r2SCAN predicts that the (02-21) surface of Ca2Ti7O16 (R-3) (ending in O over 3 O and Ti) has an occupied surface-state energy referenced to the valence band top of 0.17 eV and an isotropic surface stress f (tensile positive) of 1.0 N/m.
r2SCAN gives a random substitutional alloy of Cu2Mg0.75Mn0.25SiSe4 (Pmn21) a mixing enthalpy ΔH_mix of 0.1 meV atom⁻¹, an interaction parameter of mixing Ω_mix of 0.006 eV per shared site, a net spin magnetization of 0.00 μB per atom, a density of 4.77 g/cc and a relative excess volume V^E/V_Vegard of 0.0 %.
r2SCAN+rVV10 gives Np3O8F2 (P-1) a total magnetic moment per atom of 0.08 μB per atom.
r2SCAN with HSE06 band edges gives interstitial S in antifluorite Na2S (Fm-3m) (remark: further charges may be stable) a (2+/1+) level relative to the valence band maximum of 0.12 eV, a (2+/1+) level's depth below the conduction band minimum of 3.41 eV, a (1+/0) level relative to the valence band maximum of 0.48 eV, a (1+/0) level's depth below the conduction band minimum of 3.05 eV, a (0/2-) level relative to the valence band maximum of 2.77 eV and a (0/2-) level's depth below the conduction band minimum of 0.76 eV.